{"compound": "FeIr5", "space_group": "Cm", "system": "(010) surface, 4.1 Å film", "method": "PBEsol+DMFT", "long-time d-shell moment in the paramagnet (maximum over sites) [μ_B]": 2.671, "maximum instantaneous local moment of a d shell [μ_B]": 2.870}
{"compound": "LaZnSi", "space_group": "I4̄m2, #119", "system": "(1 0 0) slab, 8.5 Å film", "method": "DFT (LDA)", "remark": "doubtful: it includes the strain energy of another functional's geometry", "γ_surf [J/m²]": 1.44}
{"compound": "Hf₂Zr₃C₂N₃", "space_group": "Cm, #8", "system": "neutral missing N atom (VN) (site 2 of 3), 30-atom cell", "method": "DFT (r2SCAN)", "average outward breathing displacement of the defect's nearest neighbours [Å]": 0.075, "greatest distance moved by any host atom [Å]": 0.086}
{"compound": "CdZn₃Se₂Te₂", "space_group": "P3m1, #156", "system": "(112̄0) slab, 4.2 Å film", "method": "DFT (LDA)", "CBM depth below vacuum [eV]": 3.33}
{"compound": "InGa₄BP₆", "space_group": "Cm, #8", "method": "DFT (r2SCAN)", "conduction-band effective mass [m₀]": 0.23}
{"compound": "Ti₃Co₃NiPtAl₂", "space_group": "Cm, #8", "method": "PBEsol+DMFT", "long-time d-shell moment in the paramagnet (maximum over sites) [μ_B]": 0.591, "maximum instantaneous local moment of a d shell [μ_B]": 1.602, "quasiparticle mass renormalisation": 1.622}
{"compound": "Sc2PdCuAl4", "space_group": "Amm2", "method": "MACE-MPA-0 (machine-learned potential)", "G_Hill [GPa]": 54.78, "Hill-averaged Young's modulus [GPa]": 138.8, "polycrystalline Poisson's ratio ν (Hill average)": 0.267, "longitudinal acoustic velocity (polycrystalline average) [km s⁻¹]": 6.184, "vt (polycrystal) [km s⁻¹]": 3.489, "elastic Debye temperature θD [K]": 449.7}
{"compound": "alpha-CaB₂H₈", "space_group": "Fddd, #70", "system": "neutral missing H atom (VH) (site 1 of 2), 44-atom cell", "method": "GW (G0W0 from HSE06)", "calculated HOMO-LUMO energy gap ΔEHL [eV]": 4.366}
{"compound": "CaLaAgTe₃", "space_group": "P2₁/m, #11", "system": "(0 1 0) slab, 6.5 Å film", "method": "HISS+SOC", "calculated direct gap Eg,dir [eV]": 1.385}
{"compound": "HfWTi₂O₈", "space_group": "P4̄m2, #115", "system": "Mo at the W position (MoW), 1 in 4", "method": "hybrid DFT (HSE06)", "DOS near EF (about ±0.4 eV) [states/eV per atom]": 0.111}
{"compound": "CaMnFeGe2", "space_group": "I-4m2", "system": "neutral H interstitial, 25-atom cell", "method": "DFT (r2SCAN)", "DOS near EF (about ±0.4 eV) [states/eV per atom]": 0.555, "spin polarisation in the vicinity of the Fermi level [%]": -15.55, "total magnetic moment per cell [μ_B]": 29.46, "maximum local spin moment [μ_B]": 3.588}
{"compound": "LaZn₄Ga₂", "space_group": "P2/m, #10", "method": "DFT (PBEsol)", "cell volume per atom [Å³ per atom]": 17.5}
{"compound": "FeCo₄", "space_group": "I4/m, #87", "method": "hybrid DFT (HSE06)", "calculated band gap [eV]": 0.00}
{"compound": "rhombohedral InSe", "system": "Mg at the Se position (MgSe) (site 2 of 2), 1 in 14", "method": "r2SCAN+D3(BJ)", "calculated largest gap near EF [eV]": 0.410, "calculated HOMO-LUMO energy gap ΔEHL [eV]": 0.000, "measured": "undoped InSe (γ, R3m): band gap = 1.25 eV (single crystal, 298 K, PL peak energy, exfoliated multilayer flake about 20 nm thick, photoluminescence)"}
{"compound": "NaCaClBr₂", "space_group": "Cmcm, #63", "method": "DFT (PBEsol)", "conduction-band effective mass [m₀]": 0.34}
{"compound": "ScRhAu₂", "space_group": "I4̄m2, #119", "method": "SG4", "remark": "doubtful: it includes the strain energy of another functional's geometry", "formation energy per atom [eV/atom]": -0.62}
{"compound": "Ti₄TaNbP₂", "space_group": "Amm2, #38", "method": "DFT (r2SCAN)", "vt (polycrystal) [km s⁻¹]": 3.645, "elastic Debye temperature θD [K]": 484.6}
{"compound": "SrAl₂Se₄", "space_group": "Cccm, #66", "system": "Ge at the Al position (GeAl), 1 in 16", "method": "hybrid DFT (HSE06)", "calculated largest gap near EF [eV]": 1.720, "calculated HOMO-LUMO energy gap ΔEHL [eV]": 0.841, "total magnetic moment per cell [μ_B]": 1, "maximum local spin moment [μ_B]": 0.161}
{"compound": "ZrPdAg", "space_group": "I4mm", "method": "r2SCAN+SOC", "DOS near EF (about ±0.2 eV) [states/eV per atom]": 0.425, "average electron speed at the Fermi level [10⁵ m/s]": 4.891}
{"compound": "Pd3In7", "space_group": "Im-3m", "method": "r2SCAN+D3(BJ)", "DOS near EF (about ±0.4 eV) [states/eV per atom]": 0.211}
{"compound": "Ga₃TeSeS", "space_group": "Cm, #8", "method": "r2SCAN+D3(BJ)", "mh* (harmonic average over directions) [m₀]": 0.396}
{"compound": "L12 FePd₃", "system": "vanadium at the Fe position, 1 in 8", "method": "DFT (PBEsol)", "DOS near EF (about ±0.4 eV) [states/eV per atom]": 1.044, "spin polarisation in the vicinity of the Fermi level [%]": -34.57, "maximum local spin moment [μ_B]": 3.379}
{"compound": "Rh₃Ga", "space_group": "Pm3̄m, #221", "system": "(1 1 1) slab, 13.1 Å film", "method": "r2SCAN+SOC", "E_vac − EF [eV]": 4.94}
{"compound": "MgCdSe₂", "space_group": "P3m1, #156", "system": "neutral missing Se atom (VSe) (site 6 of 6), 48-atom cell, from the pure elements", "method": "r2SCAN+D3(BJ)+SOC", "remark": "doubtful: it includes the strain energy of another functional's geometry", "formation enthalpy [eV]": 4.78}
{"compound": "La₂RuAlO₆", "space_group": "R3̄, #148", "system": "(112̄0) slab, 5.5 Å film", "method": "DFT (r2SCAN)", "E_vac − E_VBM [eV]": 4.98}
{"compound": "BeZnCd₄Te₆", "space_group": "Cm, #8", "method": "DFT (PBEsol)", "formation energy per atom [eV/atom]": -0.37}
{"compound": "Cr₂ZnC", "space_group": "R3̄m, #166", "system": "(112̄0) slab, 5.6 Å film", "method": "DFT (r2SCAN)", "average distance from each atom to its closest neighbor [Å]": 2.097, "film thickness t from the outermost nuclear positions [Å]": 4.377, "min. internuclear distance [Å]": 1.934}
{"compound": "CoNiCr₄S₈", "space_group": "I4̄m2, #119", "system": "neutral H interstitial defect (Hᵢ), 28-atom cell", "method": "DFT (r2SCAN)", "remark": "doubtful", "DOS near EF (about ±0.4 eV) [states/eV per atom]": 0.366, "spin polarisation in the vicinity of the Fermi level [%]": 44.81, "total magnetic moment per cell [μ_B]": 23.36, "maximum local spin moment [μ_B]": 2.943}
{"compound": "Hg₃Se₂Te", "space_group": "Cc, #9", "system": "Sb at the Te position (SbTe), 1 in 6", "method": "DFT (r2SCAN)", "unit cell dimension a [Å]": 7.689, "length of lattice vector b [Å]": 13.41, "lattice parameter c [Å]": 7.729, "mean dopant–neighbour distance over the 4 closest atoms [Å]": 2.717, "per-atom volume change ΔV/V0 [%]": -0.286}
{"compound": "Ba₂MnZn₂As₂O₂", "space_group": "I4/mmm, #139", "system": "neutral Ba antisite on the Mn site (BaMn), 36-atom cell, from the pure elements", "method": "DFT (PBEsol)", "formation enthalpy [eV]": -1.35}
{"compound": "La₈Al₂Ge", "space_group": "C2/m, #12", "method": "hybrid DFT (HSE06)", "remark": "doubtful: it includes the strain energy of another functional's geometry", "formation energy per atom [eV/atom]": -0.34}
{"compound": "Fe2TlSe2", "space_group": "I4/mmm", "system": "Co substituting for Fe, 1 in 10", "method": "DFT (r2SCAN)", "remark": "doubtful: the cells may differ in a second way, such as a distortion that only some of them made, so their differences needn't come from the stated change", "DOS near EF (about ±0.4 eV) [states/eV per atom]": 0.366, "spin polarisation in the vicinity of the Fermi level [%]": -69.84}